DFT results

pristine ZrN(100), ordered monolayer of the amine C12H27N (R-NH2 → RNH2*, R = dodecyl)
functional: r²SCAN+rVV10 on rev-vdW-DF2 geometries
remark: this kind of calculation missed its lab check
most stable coverage by energy per molecule (among 3.18, 3.82 and 4.77): 3.18 molecules/nm²

hexagonal La2O3, interstitial Mn atom, chemical potentials referenced to the elemental phases
functional: rev-vdW-DF2 with HSE06 band edges
remark: a lower state may be missing; not checked against measurements
defect formation energy at mid-gap: 2.65 eV
favored charge state for the Fermi level at the gap center: 2 e

SiO2(101) (α-cristobalite, 4.9 single silanols/nm²), band of the antisymmetric Si-C stretch of CH3 bonded to Si (mixed with the rock of CH3 bonded to Si; skeletal bend at Si bonded to two C, N and O; one mode per cell) at the reacting site after the step O-H* + SiMe3(NEt2) → O-SiMe2(NEt2)* + CH4, 1.6 nm² per periodic cell
functional: r²SCAN+rVV10
remark: the product may have lower forms
mean bond distance of the stretching bonds: 1.854 Å
bond-projected interatomic force constant in Cartesian coordinates: 15.6 eV/Å²
relative contribution of the named vibration to the band: 52 %

Sn-doped AlP (F-43m, 3.8×10²⁰ cm⁻³, 1.56% of Al sites substituted), periodic neutral impurities, r2SCAN lattice of the undoped host, spin-orbit coupling neglected
functional: LAK on r²SCAN geometries
remark: not checked against measurements
carrier group velocity at the Fermi surface divided by that of the pristine host band, corrected for the array's zone folding: 0.97
unfolded-band spectral weight at kF: 95 %
site-projected band weight on Sn (Fermi surface): 5.9 %
percentage contribution of the replaced atom to the undoped band at the Fermi level: 0.9 %